Calculated properties

MgCdSiGeO6 [R3, no. 146] was studied in mBJ, where its conduction-band effective mass equals 0.40 m_e.
Within DFT-PBE, Ba2SnTiO6 [Fm-3m, no. 225] (ε_biax = +2% in the (001) plane) (remark: without LO-TO splitting) is found to have a highest-frequency Γ mode without LO–TO splitting of 694 cm^-1.
Within DFT-r2SCAN, cubic SrTiO3 [Pm-3m, no. 221] (lattice fixed to that of BaTiO3) (remark: doubtful) is found to have a directionally averaged hole effective mass (harmonic mean) of 1.210 m_e.
WPtS2Se2 [C2/m] was studied in rVV10, where its W-site bond length averaged over the 6 nearest neighbours equals 2.528 Å.
HfNbTiN3 [P3m1] was studied in DFT-PBEsol, where its near-Fermi-level density of states (DOS, window half-width ≈ 0.2 eV) equals 0.375 states/eV per atom.
Within DFT-PBE, Sr2Ti2Sb2OF2 [I4/mmm] (+1% biaxial strain in the (001) plane) is found to have a cell volume per atom of 20.2 Å^3/atom.
Within MACE-MPA-0 (machine-learned potential), ZrRuN2 [R-3m, no. 166] is found to have a formation energy of -0.62 eV per atom.
YScInN3 [Imm2, no. 44] was studied in DFT (LDA) (remark: without LO-TO splitting), where its highest-frequency Γ mode without LO–TO splitting equals 545 cm^-1.
Within DFT-PBE, MnMgOS [Cm, no. 8] is found to have a cell volume per atom of 15.9 Å^3/atom.
CdZnSi [P-6m2, no. 187] (under 4 GPa) was studied in PBE+D3(BJ), where its calculated band gap equals 0.00 eV.
Within PET-OMat-S (machine-learned potential), Hf2NiCu [Amm2, no. 38] (ε_biax = +1.6% in the (010) plane) is found to have a cell volume per atom of 16.8 Å^3/atom.
Within DFT-PBE, Ag2H2OS [Pm] is found to have a cell volume per atom of 15.5 Å^3/atom.